Simulation summary

rhombohedral Nb₄Au₂TlCN(0001) in R3m, #160, sites: 1 by RPA, on RPBE's structures -> adsorption energy of OH in the RPA 0.23 eV
rhombohedral Ag₇Au₁₁In₂(0001) in R3̄m, #166 by RPA, on RPBE's structures -> adsorption energy of OH in the RPA 1.01 eV
orthorhombic Pd₃S(001) in Cmcm, #63 by RPA, on RPBE's structures -> adsorption energy of OH in the RPA -0.03 eV
trigonal NiTeSe(0001) in P3m1, #156 by RPA, on RPBE's structures -> adsorption energy of OH in the RPA 1.19 eV
trigonal Ru₂Pd(0001) in P3̄m1, #164, sites: 1 by RPA, on RPBE's structures -> adsorption energy of OH in the RPA 0.67 eV
orthorhombic Au₂InGe₃As(001) in Pmma, #51, sites: 1 by RPA, on RPBE's structures -> adsorption energy of OH in the RPA 0.99 eV
hexagonal Pd₂SbTe₂(0001) in P6₃/mmc, #194, sites: 1 by RPA, on RPBE's structures -> adsorption energy of OH in the RPA 1.25 eV
orthorhombic RhAuZn(001) in Pmma, #51, sites: 1 by RPA, on RPBE's structures -> adsorption energy of OH in the RPA 1.13 eV